{"compound": "Ta2PdS6", "space_group": "C2/m", "system": "neutral Ta vacancy, 27-atom cell, from the pure elements", "method": "PBE+D3(BJ)", "formation energy [eV]": 6.57}
{"compound": "SnTe (stannous telluride)", "space_group": "R-3m, no. 166", "system": "neutral Sn antisite on the Te site, in-plane strain: +0.75% biaxial, plane: (0001), cell size: 32 atoms, μ_Te at the Te-rich limit", "method": "r2SCAN", "remark": "doubtful: it includes the strain energy of another functional's geometry", "formation energy [eV]": 1.89}
{"compound": "WMoSeTe3", "space_group": "P3m1, no. 156", "system": "neutral W antisite on the Mo site, 24-atom cell, chemical potentials of the pure elements", "method": "rev-vdW-DF2", "formation energy [eV]": 0.50}
{"compound": "BaSrRh4Ge4", "space_group": "C2/m, no. 12", "system": "neutral Ge vacancy (site 1 of 2), 30-atom cell, chemical potentials of the pure elements", "method": "WC", "remark": "doubtful: it includes the strain energy of another functional's geometry", "formation energy [eV]": 2.99}
{"compound": "TiNbC2", "space_group": "P4/mmm, no. 123", "system": "neutral Ti antisite on the Nb site, 32-atom cell, chemical potentials of the pure elements", "method": "PBEsol", "remark": "doubtful", "formation energy [eV]": -0.53}
{"compound": "ordered Ge0.2Si0.8C", "space_group": "I-4m2, no. 119", "system": "neutral C interstitial, 50-atom cell, chemical potentials of the pure elements", "method": "PET-OMat-S (machine-learned potential)", "formation energy [eV]": 5.36}
{"compound": "Sn3STe2", "space_group": "P-3m1, no. 164", "system": "neutral Te vacancy, 24-atom cell, chemical potentials of the pure elements", "method": "r2SCAN", "remark": "doubtful", "formation energy [eV]": 1.71}
{"compound": "Mg", "space_group": "R-3m", "system": "neutral Mg vacancy (site 1 of 2), 27-atom cell, from the pure elements", "method": "PBE", "formation energy [eV]": 0.86}
{"compound": "GaF3", "space_group": "R-3c", "system": "neutral Ga interstitial, 32-atom cell, F-rich", "method": "SevenNet-0 (machine-learned potential)", "formation energy [eV]": 12.99}
{"compound": "WP (tungsten monophosphide)", "space_group": "P-6m2, no. 187", "system": "neutral P interstitial, supercell of 36 atoms, under phosphorus-rich conditions", "method": "PBEsol", "formation energy [eV]": 5.35}
{"compound": "PtCuAl2", "space_group": "P4/mmm", "system": "neutral Pt vacancy, 32-atom cell, from the pure elements", "method": "PET-OMAD-S (machine-learned potential)", "formation energy [eV]": 1.82}
{"compound": "LaY3O6", "space_group": "P3m1, no. 156", "system": "neutral O interstitial, 30-atom cell, chemical potentials of the pure elements", "method": "MACE-MPA-0 (machine-learned potential)", "formation energy [eV]": 0.22}
{"compound": "In2GaAlN4", "space_group": "I-4, no. 82", "system": "neutral Al antisite on the Ga site, 32-atom cell, chemical potentials of the pure elements", "method": "r2SCAN", "remark": "doubtful: it includes the strain energy of another functional's geometry", "formation energy [eV]": -1.87}
{"compound": "AgPb", "space_group": "Pm-3m, no. 221", "system": "neutral Ag vacancy, supercell of 32 atoms, under silver-rich conditions", "method": "LAK", "remark": "doubtful: it includes the strain energy of another functional's geometry", "formation energy [eV]": -0.27}
{"compound": "TiTaCN", "space_group": "R3m, no. 160", "system": "neutral Ti vacancy, 28-atom cell, chemical potentials of the pure elements", "method": "PBE", "remark": "doubtful: it includes the strain energy of another functional's geometry", "formation energy [eV]": 3.94}
{"compound": "ordered NaCl0.8Br0.2", "space_group": "R-3m, no. 166", "system": "neutral Cl vacancy (site 1 of 2), 30-atom cell, chemical potentials of the pure elements", "method": "r2SCAN", "remark": "doubtful: it includes the strain energy of another functional's geometry", "formation energy [eV]": 4.96}